Task: estimate the LDA result for MnCo<sub>3</sub>Se<sub>4</sub> (#215).
Answer: density of states within about 0.4 eV of the Fermi energy 0.877 states/eV per atom, electron spin polarization in an energy window around E<sub>F</sub> -1.58 % and maximum spin magnetic moment on a single atom 1.764 μB

Task: estimate the r²SCAN+rVV10 result for the point defect V<sub>In</sub><sup>0</sup> (site 7 of 7) in In<sub>7</sub>P<sub>2</sub>Sb<sub>5</sub> (#8) (42-atom cell) (remark: doubtful).
Answer: net spin magnetic moment per cell 1 μB

Q: What does SCAN+rVV10 give for BaCa<sub>3</sub>Pd(100) surface (#107) (11.4 Å film) (remark: doubtful: it includes the strain energy of another functional's geometry)?
A: The γ<sub>surf</sub> is 0.53 J/m^2.

Task: estimate the PBEsol result for the point defect Li<sub>Mn</sub> in MnFePt<sub>3</sub>Ni<sub>3</sub> (#115) (1 in 4).
Answer: a 3.682 angstrom, c-axis lattice parameter 7.441 angstrom, ⟨d<sub>NN</sub>⟩ (dopant site, 12-fold coordination) 2.660 angstrom and relative change in mean atomic volume -0.659 %

Task: estimate the PBEsol+DMFT result for the point defect V<sub>Ir</sub><sup>0</sup> in CrFe<sub>4</sub>Ir (#216) (24-atom cell).
Answer: maximum long-time d-shell magnetic moment in the paramagnetic phase 1.360 μB and largest instantaneous d-shell magnetic moment 2.602 μB

Task: estimate the N12 result for the point defect V<sub>Al</sub><sup>0</sup> (site 3 of 3) in GaAl<sub>5</sub>As<sub>6</sub> (#3) (24-atom cell, from the pure elements) (remark: doubtful: it includes the strain energy of another functional's geometry).
Answer: formation enthalpy 3.55 eV

Task: estimate the r2SCAN result for Li<sub>2</sub>BaSrBi<sub>2</sub> (#12).
Answer: V/N 31.5 Å3/atom

Q: What does N12-SX give for Cu<sub>2</sub>CdSiSSe<sub>3</sub>(010) surface (#8) (4.0 Å film)?
A: The calculated minimum direct band gap is 3.013 eV.

Q: What does r²SCAN+D3(BJ) give for the point defect Se<sub>N</sub> (site 2 of 3) in alpha-P<sub>3</sub>N<sub>5</sub> (#15) (1 in 20)?
A: The net spin magnetic moment per cell is 1 μB and the maximum spin magnetic moment on a single atom is 0.097 μB.

Q: What does HSE06 give for ZrNbCGe(11-20) surface (#164) (6.5 Å film) (remark: doubtful: it includes the strain energy of another functional's geometry)?
A: The γ<sub>surf</sub> is 2.31 J/m^2.

Task: estimate the r²SCAN+D3(BJ)-ATM result for the point defect Pt<sub>Sc</sub> in wolframite-type ScTaO<sub>4</sub> (25% Pt).
Answer: calculated energy gap between occupied and unoccupied states 0.202 eV

Task: estimate the r2SCAN result for the point defect Ag<sub>Fe</sub> in tetragonal Fe<sub>2</sub>B (#140) (1 in 16).
Answer: a 5.136 angstrom, c-axis lattice parameter 4.283 angstrom, ⟨d<sub>NN</sub>⟩ (dopant site, 15-fold coordination) 2.584 angstrom and relative change in mean atomic volume 2.959 %

Q: What does PBEsol give for a neutral O vacancy (next to 1 In) in Ba2InO3Br (P4/nmm) (28-atom cell, from the pure elements)?
A: The formation enthalpy is 4.24 eV.

Task: estimate the PBEsol result for Ti<sub>2</sub>VO<sub>6</sub> (#58).
Answer: density of states within about 0.4 eV of the Fermi energy 0.383 states/eV per atom, electron spin polarization in an energy window around E<sub>F</sub> 81.51 %, isotropic shear modulus μ (Hill approximation) 74.24 GPa, polycrystalline Young's modulus (Hill) 191.8 GPa, maximum spin magnetic moment on a single atom 0.703 μB and Poisson's ratio ν<sub>H</sub> in the Hill approximation 0.291

Task: estimate the PBEsol result for the point defect Cl<sub>B</sub> in IrB (#187) (1 in 18).
Answer: density of states within about 0.4 eV of the Fermi energy 0.331 states/eV per atom

Task: estimate the r²SCAN+D4+SOC result for InAl<sub>2</sub>As<sub>2</sub>Sb (#119).
Answer: V/N 26.5 Å3/atom

Q: What does MEAM (force field) give for Co<sub>4</sub>Ni(001) surface (#71) (6.1 Å film)?
A: The γ<sub>surf</sub> is 1.92 J/m^2.

Task: estimate the r2SCAN result for the point defect Al<sub>Mg</sub> in MgV<sub>2</sub>O<sub>4</sub> (#74) (1 in 4).
Answer: density of states within about 0.4 eV of the Fermi energy 0.273 states/eV per atom, electron spin polarization in an energy window around E<sub>F</sub> 99.99 %, net spin magnetic moment per cell 17 μB and maximum spin magnetic moment on a single atom 1.867 μB

Task: estimate the r2SCAN result for Ca<sub>6</sub>PdBi<sub>2</sub> (#189).
Answer: enthalpy of formation -0.75 eV atom⁻¹

Task: estimate the PET-OMat-S (machine-learned potential) result for a neutral Ag vacancy (site 2 of 3) in Ag3Te (C2/m) (32-atom cell, Te-rich).
Answer: formation enthalpy -0.05 eV

Task: estimate the PBEsol result for LaRh<sub>2</sub>Si<sub>2</sub>N(100) surface (#139) (4.0 Å film).
Answer: density of states within about 0.2 eV of the Fermi energy 0.588 states/eV per atom

Q: What does r²SCAN+D3(BJ) give for SrGa2Al (Pnma)?
A: The V/N is 22.4 Å3/atom.

Task: estimate the r²SCAN+rVV10 result for the point defect Se<sub>As</sub> (next to 3 Al and 1 Ga) in GaAl<sub>5</sub>As<sub>3</sub>Sb<sub>3</sub> (#156) (1 in 12).
Answer: calculated energy gap between occupied and unoccupied states 0.000 eV

Task: estimate the PBEsol+DMFT result for the point defect Fe<sub>Al</sub><sup>0</sup> in Ru<sub>2</sub>FeAl (#123) (32-atom cell).
Answer: maximum long-time d-shell magnetic moment in the paramagnetic phase 2.582 μB and largest instantaneous d-shell magnetic moment 2.832 μB

Q: What does r2SCAN give for NbNi2 (I4/mmm)?
A: The density of states within about 0.2 eV of the Fermi energy is 0.494 states/eV per atom and the mean Fermi velocity ⟨v<sub>F</sub>⟩ is 3.851 10⁵ m/s.

Task: estimate the HSE06 result for Y<sub>4</sub>SiSe<sub>3</sub>(100) surface (#139) (5.7 Å film).
Answer: work function φ 2.97 eV

Q: What does HSE06 give for BaCaZnAs<sub>2</sub>(010) surface (#36) (8.5 Å film)?
A: The γ<sub>surf</sub> is 0.66 J/m^2.

Task: estimate the r2SCAN result for Cs<sub>2</sub>Se(010) surface (#43) (4.8 Å film).
Answer: γ<sub>surf</sub> 0.09 J/m^2

Task: estimate the r²SCAN+SOC result for AlNbC<sub>2</sub> (#166).
Answer: V/N 10.5 Å3/atom

Task: estimate the optPBE-vdW result for the point defect Bi<sub>Ag</sub> in Ti<sub>2</sub>Ag (#139) (1 in 9).
Answer: ΔE<sub>sub</sub> 0.23 eV

Q: What does PET-OMat-S (machine-learned potential) give for NaFeP (#129)?
A: The V/N is 16.1 Å3/atom.

Task: estimate the HSE06 result for Ti<sub>5</sub>Mo<sub>3</sub>(110) surface (#123) (4.5 Å film) (remark: doubtful: it includes the strain energy of another functional's geometry).
Answer: γ<sub>surf</sub> 2.19 J/m^2